DFT results

Q: What does DFT-r2SCAN give for the cobalt nickel zinc nitride CoNi2ZnN in P4/mmm?
A: The size of the Ni NMR quadrupolar coupling CQ is 17.4 MHz, the frequency of the uppermost Ni NQR line is 9.72 MHz, the electric field gradient (EFG) Vzz at zinc nuclei is 0.60 ×10²¹ V/m², the Zn-site field-gradient asymmetry parameter is 0.00, the size of the Zn NMR quadrupolar coupling CQ is 1.78 MHz and the frequency of the uppermost Zn NQR line is 0.535 MHz.

Q: What does r2SCAN+rVV10 give for C14H26N2O12Zn in P-1?
A: The average volume per atom is 9 Å³/atom.

Task: estimate the DFT-r2SCAN result for SrAu4Ga4 intermetallic in P42/nmc.
Answer: unscreened free-carrier plasma energy ħω_p 4.99 eV, minimum Drude plasma frequency over polarization directions 4.12 eV, lowest bulk plasmon energy 12.13 eV, plasmonic quality factor −ε1/ε2 at 633 nm 0.60, solar absorptance of an opaque sample 28 % and VLT (10 nm film) 22 %

Q: What does DFT-r2SCAN give for CaPt2In3 intermetallic in Pn-3m?
A: The platinum 5d occupation number per atom is 9.2, the band center ε_5d − EF of occupied Pt states is -3.34 eV, the indium 5s occupation number per atom is 1.3, the band center ε_5s − EF of occupied In states is -5.56 eV, the indium 5p occupation number per atom is 2.0 and the band center ε_5p − EF of occupied In states is -3.14 eV.

Q: What does r2SCAN+rVV10 give for SrCaAsBr in R3m?
A: The energy separation between the two highest valence bands is 0.00 eV.

Q: What does r2SCAN+rVV10 give for the bismuth indium sulfide Bi3InS6 in Cmc21?
A: The energy separation between the two highest valence bands is 0.00 eV.

Task: estimate the DFT-r2SCAN result for Li3YBi2 intermetallic in P-3m1.
Answer: ⟨q_Bader⟩(Li) 0.86 e, ⟨q_Bader⟩(Y) 1.72 e and ⟨q_Bader⟩(Bi) -2.15 e

Task: estimate the DFT-r2SCAN result for the yttrium iron germanide YFe6Ge6 in Immm.
Answer: distance between the nearest iron and germanium atoms 2.49 Å, first-neighbor distance r(Ge–Ge) 2.50 Å and distance between the nearest yttrium and germanium atoms 2.84 Å